the gas-phase reaction RuCl3 + SiH4 → RuHCl2 + SiH3Cl by CCSD(T)//PBE0-D3(BJ) (remark: not checked against measurements; the program warned about an electronic state; the reactants first form a complex; oxidative addition wasn't searched) => ΔH‡ (298 K), one step, relative to separated reactants -41.4 kJ mol⁻¹